At the PBEsol level, the (11-20) surface of Ni2CuAl2 in R3m (8.0 Å film) shows a surface formation energy of 1.77 J/m².
At the HSE06 level, the (010) surface of NbAlO<sub>4</sub> in C2/c (5.0 Å thick film) shows a surface formation energy of 1.48 J/m².
According to PBEsol, the (010) surface of Al2AsSb in R-3m (7.6 Å film) has a surface formation energy of 0.71 J/m².
At the PBEsol level, the (001) surface of α-Cu<sub>2</sub>BaSe<sub>2</sub> (21.3 Å thick film) shows a surface formation energy of 0.69 J/m².
At the MACE-MPA-0 (machine-learned potential) level, the (0001) surface of Ni<sub>3</sub>PtCo<sub>3</sub> in P6<sub>3</sub>/m (6.1 Å thick film) shows a surface formation energy of 1.92 J/m².
At the r2SCAN level, the (10-10) surface of Au5CuSn6 in P-31m (12.9 Å film) shows a surface formation energy of 0.68 J/m².
According to SOGGA, the (100) surface of Ni<sub>3</sub>Fe<sub>2</sub>Mn in C2/m (7.4 Å thick film) (remark: doubtful: it includes the strain energy of another functional's geometry) has a surface formation energy of 2.70 J/m².
At the MACE-MPA-0 (machine-learned potential) level, the (10-10) surface of ScAg2InO4 in P-3m1 (11.2 Å film) shows a surface formation energy of 0.66 J/m².
According to r2SCAN, the (11-20) surface of ZnNiLa<sub>2</sub>O<sub>6</sub> in R-3 (11.0 Å thick film) has a surface formation energy of 1.28 J/m².
At the HSE06 level, the (001) surface of Pt<sub>2</sub>Hf in I4/mmm (13.0 Å thick film) (remark: doubtful: it includes the strain energy of another functional's geometry) shows a surface formation energy of 1.73 J/m².
At the PBEsol level, the (001) surface of In<sub>2</sub>PdSc in Cmcm (7.3 Å thick film) shows a surface formation energy of 1.39 J/m².
According to HSE06, the (100) surface of CaPdCd in Pnma (10.8 Å film) (remark: doubtful: it includes the strain energy of another functional's geometry) has a surface formation energy of 1.04 J/m².